Compound; Symmetry; Theory; Shear modulus of elasticity [GPa]; E-modulus [GPa]
AgSbS2; R-3; r2SCAN+rVV10; 16; 41
WSeS; P-6m2; r2SCAN+rVV10; 41; 98
Hf2GeSiTe2; Pccm; r2SCAN; 34; 80
Zn3Ag6Cu2Si2; I-43m; r2SCAN; 39; 105
MnCe3C3; Cmcm; r2SCAN; 57; 144
Mo2O3; P-31c; r2SCAN+U; 67; 179
Ga4In6Sc2Bi4O21; Cm; r2SCAN; 49; 130
Be3Ti2Si; R-3m; r2SCAN; 126; 293
CuPd2Sr3; P-3m1; r2SCAN; 19; 51
IrRhCa; Imma; r2SCAN; 64; 169
SnCo2Hf2Sb; P-4m2; r2SCAN; 64; 166
NaHgCdInTe4; I-4; r2SCAN; 9; 25